DFT results

When an O atom (bonded to 1 In, 1 Ga and 2 Zn; 3.83 Å from the defect) at an O vacancy holding two H (charge +2; as one H on metal and a hydroxyl; the missing O was bonded to 1 Ga and 3 Zn; nearest metals Zn at 1.8 Å, Zn at 1.9 Å, Zn at 2.7 Å, Ga at 3.1 Å and In at 3.4 Å) in amorphous InGaZnO4 is calculated with HSE06 on r²SCAN geometries (remark: such values missed their lab check; a learned potential made the glass), the ¹⁷O C_Q is 3.85 MHz.
We ran r²SCAN on an O atom (bonded to 3 In; 3.43 Å from the defect) at an O vacancy (charge +2; the missing O was bonded to 3 In and 1 Zn; nearest metals In at 2.4 Å, In at 2.5 Å, In at 2.6 Å, Zn at 2.8 Å and In at 3.5 Å) in amorphous oxide with a metal composition of In:Ga:Zn = 3:1:2 (remark: such values missed their lab check; a learned potential made the glass) and found that its ¹⁷O C_Q is 5.92 MHz and its electric field gradient asymmetry parameter is 0.19.
We ran HSE06 on r²SCAN geometries on an O atom (bonded to 3 In and 1 Zn; 3.03 Å from the defect) at an O vacancy holding one H (charge +1; as H on metal; the missing O was bonded to 2 In and 2 Zn; nearest metals Zn at 2.0 Å, In at 2.1 Å, In at 2.4 Å, Zn at 2.6 Å and Zn at 3.1 Å) in amorphous oxide with a metal composition of In:Ga:Zn = 3:1:1 (remark: such values missed their lab check; a learned potential made the glass) and found that its ¹⁷O C_Q is 3.36 MHz.
When an O atom (bonded to 3 Ga; 3.10 Å from the defect) at an O vacancy holding two H (charge +2; as one H on metal and a hydroxyl; the missing O was bonded to 4 Ga; nearest metals Ga at 1.8 Å, Ga at 2.1 Å, Ga at 2.2 Å, Ga at 2.4 Å and Ga at 3.3 Å) in amorphous Ga2O3 is calculated with r²SCAN (remark: such values missed their lab check; a learned potential made the glass), the ¹⁷O C_Q is 5.68 MHz and the electric field gradient asymmetry parameter is 0.57.
When an O atom (neighbours Zn at 1.94 Å (which has 4 O), Ga at 1.98 Å (4 O), In at 2.24 Å (5 O), In at 2.32 Å (6 O); 2.32 Å from the defect) at an O vacancy (charge +2; the missing O was bonded to 2 Ga and 1 Zn; nearest metals Ga at 2.1 Å, Zn at 2.4 Å, Zn at 3.1 Å, Ga at 3.2 Å and Zn at 3.5 Å) in amorphous oxide with a metal composition of In:Ga:Zn = 1:1:2 is calculated with HSE06 on r²SCAN geometries (remark: such values missed their lab check; a learned potential made the glass; the sign means little, as η is near 1), the ¹⁷O C_Q is 2.72 MHz and the electric field gradient asymmetry parameter is 0.89.
When an O atom (bonded to 2 In, 1 Ga and 1 Zn; 2.81 Å from the defect) at interstitial H (charge -1; as a hydroxyl; nearest metals Zn at 2.3 Å, Zn at 2.4 Å, Ga at 2.7 Å, Zn at 2.7 Å and Ga at 2.7 Å) in amorphous oxide with a metal composition of In:Ga:Zn = 2:2:1 is calculated with HSE06 on r²SCAN geometries (remark: such values missed their lab check; a learned potential made the glass; the structure isn't a minimum in HSE06; metals trap two of the electrons, and in HSE06 such forms are almost never as stable as charge +1), the ¹⁷O C_Q is -1.74 MHz.
When an O atom (bonded to 3 In and 1 Zn; 3.74 Å from the defect) at an O vacancy holding one H (charge +1; as H on metal; the missing O was bonded to 3 In and 1 Zn; nearest metals Zn at 2.0 Å, In at 2.1 Å, In at 2.2 Å, In at 2.7 Å and Zn at 2.8 Å) in In-Zn-O in the amorphous phase (In:Zn at. ratio 1:3) is calculated with r²SCAN (remark: such values missed their lab check; a learned potential made the glass), the ¹⁷O C_Q is -1.57 MHz and the electric field gradient asymmetry parameter is 0.40.
When an O atom (bonded to 1 In, 1 Ga and 2 Zn at 1.88 to 2.35 Å) in amorphous oxide with a metal composition of In:Ga:Zn = 1:2:1 (defect-free, quenched sample 3) is calculated with r²SCAN with semicore states (remark: such values missed their lab check; a learned potential made the glass), the ¹⁷O C_Q is 1.60 MHz.
When an O atom (bonded to 4 In at 2.23 to 2.26 Å) in In₂O₃ in the amorphous phase (defect-free, quenched sample 4) is calculated with HSE06 on r²SCAN geometries (remark: such values missed their lab check; a learned potential made the glass), the ¹⁷O C_Q is -2.11 MHz.